the reaction Si(CH3)3(OC(CH3)(CHC(CH3)(O)))* → Si(CH3)2(OC(CH3)(CHC(CH3)(O)))* + CH3* on Ir(111) by optB88-vdW//rev-vdW-DF2 (remark: not checked against measurements) -> reaction energy (each species adsorbed separately) -0.72 eV
reaction Ti(N(CH3)2)Cp(NH)* → Ti(HN(CH3)2)CpN* on N/Ti-terminated TiN(100) by RPBE//rev-vdW-DF2 (remark: this method puts whole depositions too far uphill) -> reaction energy (each species adsorbed separately) 1.32 eV
CHCC(ads) → CH(ads) + C2(ads) on Ru(10-15) by optB88-vdW//rev-vdW-DF2 (remark: not checked against measurements) -> reaction energy (each species adsorbed separately) -0.48 eV
formation of Mo(NH$_2$)Cl* and H* from Mo(NH$_3$)Cl* on the Mo/N-terminated β-Mo$_2$N(001) slab by optB88-vdW//rev-vdW-DF2 (remark: this method puts whole depositions too far uphill; the program warned about an electronic state) -> reaction energy (each species adsorbed separately) -1.05 eV